First-principles data

Q: What does mTASK give for Al8P5Bi3 [Amm2]?
A: The electron effective mass m* is 0.30 m_e.

Q: What does PBEsol+D3(BJ) give for C₇H₇NO₂S₄ [P2₁/c, monoclinic]?
A: The electron effective mass m* is 3.42 m_e.